Q: What does r²SCAN with HSE06 band edges give for F on Si's site in diamond cubic Si (space group Fd-3m) (in the growth that favours it most)?
A: The formation energy with Fermi level at valence band top (charge +1) is 3.40 eV, the formation energy with Fermi level at valence band top (charge 0) is 3.98 eV, the formation energy with Fermi level at valence band top (charge -1) is 5.05 eV, the formation energy with Fermi level at valence band top (charge -2) is 6.34 eV and the formation energy with Fermi level at valence band top (charge -3) is 7.91 eV.